Simulation summary

* orthorhombic Cs$_2$SnBrI$_3$(100) surface (space group Immm), 5.8 Å thick film: AM05 theoretical band gap 1.78 eV
* orthorhombic YAsTe(001) surface (space group Pnma), 4.0 Å thick film: LDA theoretical band gap 0.00 eV
* SrIrZn2 (space group R-3m): GGA-PBEsol theoretical band gap 0.00 eV
* monoclinic FePSe (space group P2$_1$/c): HISS theoretical band gap 1.15 eV
* Zr2Ag4Zn3 (space group Fmmm), (001) surface, 20.1 Å film: HSE06 theoretical band gap 0.00 eV
* trigonal W$_2$AlInO$_8$ (space group P$\bar{3}$m1): r²SCANh theoretical band gap 4.21 eV
* rhombohedral Cd$_2$Zn$_3$S$_2$Te$_3$ (space group R3m): HISS theoretical band gap 1.26 eV
* trigonal YGaN$_2$(11$\bar{2}$0) surface (space group P3m1), 3.5 Å thick film: rSCAN theoretical band gap 1.99 eV
* LaZnPO (space group P4/nmm), (101) surface, 7.3 Å film: HSE06 theoretical band gap 1.99 eV [observed: bulk LaZnPO (P4/nmm): band gap = 1.5 eV (approximate)]
* Ag2Al (space group P21/m): HSE06 theoretical band gap 0.00 eV
* monoclinic MgZn2Cd3SeSTe4 (space group Cm): HSE06 theoretical band gap 1.67 eV
* trigonal Sr$_2$PtSn$_6$(0001) surface (space group P$\bar{3}$m1), 6.0 Å thick film: r²SCAN theoretical band gap 0.00 eV
* rhombohedral Sc$_6$Zn$_7$ (space group R$\bar{3}$m): HSE06 theoretical band gap 0.00 eV
* orthorhombic InGaAs$_2$ (space group Amm2): HSE06 theoretical band gap 0.00 eV [observed: Ga0.5In0.5As (alloy, F-43m): band gap = 0.81 eV]
* tetragonal BaZnSe$_2$ (space group P4$_2$/m): DSH theoretical band gap 3.59 eV
* tetragonal LaYMg$_6$ (space group P4/mmm): HSE12 theoretical band gap 0.00 eV